With DFT-PBE, we obtain for a 2D sheet of SnMgO₂ (remark: doubtful) a valence band maximum below the vacuum level of 5.44 eV.

With HSE06@PBE, we obtain for a 2D sheet of gallium monosulfide a valence band maximum below the vacuum level of 6.73 eV.

With DFT-PBEsol, we obtain for a 2D sheet of germanium monophosphide a valence band maximum below the vacuum level of 5.64 eV.

Calculations on a 2D sheet of BiSbSTe₂ with DFT-r2SCAN (remark: doubtful) yield a valence band maximum below the vacuum level of 5.36 eV.

Calculations on a 2D sheet of W₃S₅Se with DFT-PBEsol (remark: doubtful) yield a valence band maximum below the vacuum level of 5.48 eV.

With MS2, we obtain for a 2D sheet of tungsten(IV) sulfide a valence band maximum below the vacuum level of 5.86 eV.

With DFT-PBE, we obtain for a sheet of Bi2Te3 (+0.75% biaxial strain in its plane) a valence band maximum below the vacuum level of 5.46 eV.

With DFT-PBEsol, we obtain for a 2D sheet of indium(II) selenide a valence band maximum below the vacuum level of 6.00 eV.

With DFT (LDA), we obtain for a 2D sheet of SnBiSbTe₄ a valence band maximum below the vacuum level of 5.07 eV.

Calculations on a 2D sheet of HfSSe with r2SCAN+rVV10 (remark: doubtful) yield a valence band maximum below the vacuum level of 6.18 eV.

With PW91, we obtain for a 2D sheet of Zr₃Cl₄F₂ (uniaxial ΔL/L_0 = +1.5% along the in-plane direction orthogonal to a shortest lattice vector) a valence band maximum below the vacuum level of 4.10 eV.

Calculations on a 2D sheet of ordered Bi₂Se₀.₅Te₂.₅ (uniaxial ΔL/L_0 = +3.6% along the in-plane direction orthogonal to a shortest lattice vector) with HSE06@PBE yield a valence band maximum below the vacuum level of 5.55 eV.

With DFT-PBE, we obtain for a 2D sheet of ordered CdSe₀.₅S₀.₅ a valence band maximum below the vacuum level of 5.11 eV.

With DFT-PBEsol, we obtain for a sheet of BiSbTe3 (+1.6% biaxial strain in its plane) a valence band maximum below the vacuum level of 5.24 eV.

Calculations on a sheet of Ge2SbScSe5 (+1% biaxial strain in its plane) with DFT-HSE06 (remark: doubtful) yield a valence band maximum below the vacuum level of 5.09 eV.

Calculations on a sheet of InS (+1.5% uniaxial strain in its plane, at right angles to a shortest lattice vector) with PBE+SOC yield a valence band maximum below the vacuum level of 6.20 eV.

Calculations on a 2D sheet of SnSSe (-1.6% equibiaxial in-plane strain) with DFT-HSE06 (remark: doubtful) yield a valence band maximum below the vacuum level of 6.62 eV.

With DFT-r2SCAN, we obtain for a 2D sheet of zirconium(IV) selenide a valence band maximum below the vacuum level of 6.02 eV.

With rSCAN, we obtain for a 2D sheet of ordered GaSe₀.₅S₀.₅ (remark: doubtful) a valence band maximum below the vacuum level of 6.44 eV.

Calculations on a 2D sheet of stannous selenide with DFT-HSE06 yield a valence band maximum below the vacuum level of 4.35 eV.

With PW91, we obtain for a sheet of MoTe2 a valence band maximum below the vacuum level of 4.95 eV.

With DFT-PBE, we obtain for a 2D sheet of ScSbSeTe₂ (+1% uniaxial strain along the shortest lattice vector) (remark: doubtful: the k-points may have missed a band edge, or a crossing of bands) a valence band maximum below the vacuum level of 5.80 eV.

Calculations on a 2D sheet of PbSnO₂ (+0.8% equibiaxial in-plane strain) with PBE0@PBE yield a valence band maximum below the vacuum level of 5.64 eV.

With DFT-r2SCAN, we obtain for a sheet of Hf2Ti2S4TeSe3 (-1.5% uniaxial strain along a shortest lattice vector) (remark: doubtful) a valence band maximum below the vacuum level of 5.55 eV.